Calculations on Cu(C<sub>2</sub>H<sub>5</sub>)(a) → Cu(C<sub>2</sub>H<sub>4</sub>)(a) + H(a) on the Cu(111) facet with RPBE//rev-vdW-DF2 (remark: this method puts whole depositions too far uphill) yield a reaction energy with each species adsorbed separately of -0.05 eV.
With PBE0-D3(BJ)/SMD//B3LYP-D4, we obtain for the oxidative attack of the HO<sub>2</sub>⁻ ion in water on the Si–Si bond of Si(OH)F-Si at a (100)-type edge of the hydrogen-terminated Si10 cage model of silicon (extra explicit H2O: 3, etchant: 1 mol/L, reaction type: multistep oxidation) (remark: this method missed its lab check; rough, as its top isn't a saddle) a ΔG‡(25 °C, largest rise from reactants or any earlier minimum) of 45.7 kJ/mol and a per-bond log10 TST rate (rate in s⁻¹) for 1 M etchant at T = 25 °C of 4.8.
With PBE0-D3(BJ) on r²SCAN+rVV10 geometries, we obtain for the reaction Si-O + HCl → Si-Cl + H-O of one molecule with one Si-O bond in amorphous-phase Si<sub>2</sub>N<sub>2</sub>O (single site chosen for a low-energy transition state: bond length 1.63 Å, Si under attack with 3 O and 1 N neighbors, departing O with 2 Si neighbors and a bond angle of 122°) (remark: not checked against measurements; a learned potential made the glass) an energy of the pre-reaction complex relative to the gas-phase molecule and the bare glass of -0.08 eV.
Calculations on an In atom (bonded to 6 O; 3.90 Å from the defect) (the lower in coupling of 2 such) at an O vacancy holding one H (charge -1; as H on metal; the missing O was bonded to 1 In, 1 Ga and 1 Zn; nearest metals In at 1.7 Å, Ga at 1.8 Å, Zn at 2.1 Å, Zn at 2.8 Å and Ga at 3.1 Å) in a-InGaZnO<sub>4</sub> (cooling rate 3 K/ps) with HSE06 on r²SCAN geometries (remark: such values missed their lab check, which had only other elements; a learned potential made the glass; metals trap two of the electrons, and in HSE06 such forms are almost never as stable as charge +1) yield a ¹¹⁵In NMR quadrupolar coupling parameter C_Q of 161 MHz.
Calculations on tetragonal (P42/nmc) HfO2 with Mg on 3.12% of the cation sites and compensating vacancies on 1.56% of the O sites (clamped to the polar phase's (001) plane at -3% biaxial strain, in its own lowest orientation, one quasi-random Hf31MgO63 cell) with r²SCAN+rVV10 (remark: the tetragonal cell is distorted, and is tetragonal only on average) yield an effective coordination number around Mg of 5.8, a mean bond length at Mg sites of 2.105 Å, an effective coordination number around Hf of 6.7, a mean bond length at Hf sites of 2.117 Å, an effective coordination number around O of 3.4 and a mean bond length at O sites of 2.117 Å.
With RPBE+D4, we obtain for the Ru(0001)/double-layer graphene coincidence interface containing N (1 solute atom/0.82 nm², supercell matching 13:16 surface cells, rotation θ = 13.9°, ε(graphene) = -1%, -1%) (remark: the same calculation in r2SCAN missed its lab check; an idealized interface, with no sites tried inside the graphene) a Rice-Wang strengthening energy η per solute atom (η < 0 for embrittlement, solute on the graphene side after separation) of 4.70 eV.
With r²SCAN, we obtain for a Zn atom (bonded to 4 O; 2.74 Å from the defect) at an O vacancy (charge +2; the missing O was bonded to 3 In and 1 Zn; nearest metals In at 2.5 Å, In at 2.5 Å, In at 2.6 Å, Zn at 2.7 Å and In at 3.3 Å) in amorphous In-Ga-Zn oxide (In:Ga:Zn = 10:1:1) (remark: such values missed their lab check; a learned potential made the glass) a ⁶⁷Zn C_Q of 29.5 MHz and a quadrupolar asymmetry parameter η<sub>Q</sub> of 0.62.
With RPBE ΔSCF on r²SCAN+rVV10 geometries, we obtain for a surface Al atom (bonded to 9 Al, and to C of the adsorbate; 0.1 Å above the adsorbate-free surface's top heavy atom) beside the adsorbed product of the step Mo(CO)6 → Mo(CO)5* + CO* on bare Al(111) (coverage 0.91 per nm²) (remark: its lab check passed, but had no case like this; the product may have lower forms) an Al 2p3/2 core-level binding energy relative to E<sub>F</sub> (calibrated against one experimental peak) of 72.93 eV and an Al 2p3/2 BE shift from the substrate signal of 0.29 eV.
Calculations on polar orthorhombic (Pca21) Hf0.25Zr0.75O2 with Ce on 3.12% of the cation sites (stress-free, one quasi-random Zr24Hf7CeO64 cell, uniform polarization reversal with the polar and spacer layers swapping roles) with r²SCAN (remark: the same calculation in r2SCAN+rVV10 missed its lab check; another path to the same state is lower; real films switch at far lower fields) yield an intrinsic coercive field from the maximum slope of the switching path, forward of 13.2 MV/cm and a backward intrinsic coercive field (maximum-slope estimate from the switching path) of 13.2 MV/cm.
Calculations on SiCl<sub>2</sub> adsorbed on OH-terminated amorphous SiO<sub>2</sub> (4.1 OH nm⁻²) (molecular adsorption, coverage 0.69 nm⁻²) with RPBE-D3//r²SCAN+rVV10 (remark: the same calculation in r2SCAN+rVV10 missed its lab check; one small patch, and a learned potential made the glass; the surface is metastable, as it has a lower form; at best metastable, as a reacted form is lower in r2SCAN+rVV10) yield an E<sub>ads</sub> (negative for stable adsorption) of -0.77 eV.
With r²SCAN on r²SCAN+rVV10 geometries, we obtain for a Si atom (bonded to 2 H and 2 Cl, and to O of the surface) of intact adsorbed SiH2Cl2 on bare MgO(100) (coverage 0.71 per nm²) (remark: a bond of the surface opens) an atoms-in-molecules (AIM) charge on Si in the ground state of 2.79 e, a Si Bader charge (core-hole state, incl. hole charge) of 2.17 e and an adsorbate Bader electron gain in the core-hole state (overstates charge transfer) of 0.30.
Calculations on slip by 1/2[1-10] on (111) in AlSb in F-43m (in the shuffle set, with 10×10²⁰ free electrons per cm³) with r²SCAN (remark: not checked against measurements) yield an unstable stacking-fault energy, also relaxed sideways of 633 mJ/m² and a fraction of the full slip at which the generalized stacking fault energy peaks, also relaxed laterally of 0.5.